{"formula": "Cd3 Hg1 Se3 Te1", "sg": "#8", "xc": "r²SCAN", "calculated VBM–CBM gap [eV]": 0.45}
{"formula": "Al5 Ni4 Pt1", "sg": "#123", "xc": "r2SCAN+rVV10", "electronic density of states near the Fermi level (within about 0.2 eV) [states/eV per atom]": 0.391}
{"formula": "O6 Sb1 Sc1 Sr2", "sg": "#87", "case": "+0.8% biaxial strain in the (110) plane", "xc": "GGA-PBEsol", "remark": "without LO-TO splitting", "top zone-centre optical mode [cm^-1]": 754}
{"formula": "As2 Ca4 Mg1 P2 Zn1", "sg": "#8", "xc": "r2SCAN+D3(BJ)", "remark": "doubtful: it includes the strain energy of another functional's geometry", "alloy formation enthalpy from the Cmc21 parent compounds Ca₂MgPAs and Ca₂ZnPAs [meV/atom]": 4.158}